{"formula": "Y3(BO3)S3", "sg": "P-1", "xc": "DFT-r2SCAN", "field gradient Vzz (B) [×10²¹ V/m²]": 2.75, "field gradient's asymmetry (B)": 0.03, "quadrupole coupling size (B) [MHz]": 2.70, "highest NQR line (B) [MHz]": 1.35}
{"formula": "Ca-Mg-Al compound CaMg2Al2", "sg": "I4/mmm", "xc": "DFT-r2SCAN", "field gradient Vzz (Ca) [×10²¹ V/m²]": 1.12, "field gradient's asymmetry (Ca)": 0.00, "quadrupole coupling size (Ca) [MHz]": 1.11, "highest NQR line (Ca) [MHz]": 0.237, "field gradient Vzz (Mg) [×10²¹ V/m²]": -0.69, "field gradient's asymmetry (Mg)": 0.00}
{"formula": "barium gold selenide Ba4AuSe3", "sg": "Pm-3m", "xc": "r2SCAN+rVV10", "field gradient Vzz (Au) [×10²¹ V/m²]": 0.00, "field gradient Vzz (Se) [×10²¹ V/m²]": -0.36, "field gradient's asymmetry (Se)": 0.00}
{"formula": "La-Ir-Sn compound LaIrSn2", "sg": "Cmcm", "xc": "DFT-r2SCAN", "field gradient Vzz (La) [×10²¹ V/m²]": -9.80, "field gradient's asymmetry (La)": 0.89, "quadrupole coupling size (La) [MHz]": 48.8, "highest NQR line (La) [MHz]": 9.58, "field gradient Vzz (Sn) [×10²¹ V/m²]": 15.0, "field gradient's asymmetry (Sn)": 0.42}
{"formula": "thallium mercury bromide Tl2Hg3Br8", "sg": "C2/m", "xc": "r2SCAN+rVV10", "field gradient Vzz (Tl) [×10²¹ V/m²]": -1.99, "field gradient's asymmetry (Tl)": 0.86}
{"formula": "Ti-Nb-Ga compound Ti2NbGa", "sg": "P4/mmm", "xc": "DFT-r2SCAN", "field gradient Vzz (Ti) [×10²¹ V/m²]": -2.71, "field gradient's asymmetry (Ti)": 0.51, "quadrupole coupling size (Ti) [MHz]": 16.2, "highest NQR line (Ti) [MHz]": 3.37, "field gradient Vzz (Nb) [×10²¹ V/m²]": -4.27, "field gradient's asymmetry (Nb)": 0.00}
{"formula": "actinium molybdenum oxide AcMoO4", "sg": "I4_1/a", "xc": "r2SCAN+U", "field gradient Vzz (Ac) [×10²¹ V/m²]": -6.86, "field gradient's asymmetry (Ac)": 0.01, "field gradient Vzz (Mo) [×10²¹ V/m²]": -3.46, "field gradient's asymmetry (Mo)": 0.02, "quadrupole coupling size (Mo) [MHz]": 1.84, "highest NQR line (Mo) [MHz]": 0.552}
{"formula": "hafnium titanium sulfide HfTi2S", "sg": "Cmcm", "xc": "DFT-r2SCAN", "field gradient Vzz (Hf) [×10²¹ V/m²]": 23.3, "field gradient's asymmetry (Hf)": 0.04, "quadrupole coupling size (Hf) [MHz]": 1900, "highest NQR line (Hf) [MHz]": 407, "field gradient Vzz (Ti) [×10²¹ V/m²]": -2.43, "field gradient's asymmetry (Ti)": 0.24}